Computed values

Y3IrCuNiAl3 in P-6 / HSE06 hybrid DFT (remark: doubtful: it includes the strain energy of another functional's geometry) / energy of mixing ΔE_mix (reference states: Y3IrNi2Al3 and Y3IrCu2Al3, both in space group P-62m): -1.936 meV atom⁻¹